DFT results

| Crystal | Space group | System | Method | Remark | Result |
|---|---|---|---|---|---|
| In3GaAs4 | Pm, No. 6 | S substituting for As (site 4 of 4), 1 in 16 | r2SCAN | - | substitution energy 0.18 eV |
| Cd4STe3 | Pmm2, No. 25 | Sb substituting for Te (site 2 of 2), 1 in 12 | r2SCAN | - | calculated widest gap near the Fermi level 0.778 eV; calculated gap between filled and empty levels 0.000 eV |
| Ta2VW3(1 1 0) | P4/mmm, No. 123 | 6.7 Å film | HSE06 | - | work function 4.96 eV |
| MgLa4Ru | F-43m | - | PBEsol | - | calculated gap between filled and empty levels 0.000 eV |
| Y2Pd4Sn | R-3m, No. 166 | - | PET-OMat-S (machine-learned potential) | without LO-TO splitting | highest zone-center phonon 180 cm-1 |
| Pb3SnSe4 | Pmn21, No. 31 | Sb substituting for Pb (site 1 of 2), 1 in 12 | HSE06 | - | calculated widest gap near the Fermi level 0.280 eV; calculated gap between filled and empty levels 0.000 eV |
| MgNiSi3 | I4mm, No. 107 | neutral Si on the Mg site, 25-atom cell | r2SCAN | - | density of states within about 0.4 eV of the Fermi level 0.269 states/eV per atom |
| HfZrSSe3 | P-3m1, No. 164 | neutral S on the Se site (site 3 of 3), 48-atom cell, from the pure elements | optB88-vdW | doubtful: it includes the strain energy of another functional's geometry | formation energy -0.63 eV |
| PdPbF6 | R-3m, No. 166 | - | PBEsol | - | lowest optical phonon at the zone centre (negative if imaginary) -53.37 cm⁻¹ |
| HfTiNi4 | F-43m | Pt substituting for Ni, 1 in 16 | optB88-vdW | - | density of states within about 0.4 eV of the Fermi level 1.094 states/eV per atom |
| PbHg4Se5(1 0 0) | Imm2, No. 44 | 4.4 Å film | PBEsol | - | surface energy 0.16 J/m2 |
| Sc5Se4S | Immm, No. 71 | - | HSE06 | - | calculated band gap 0.00 eV |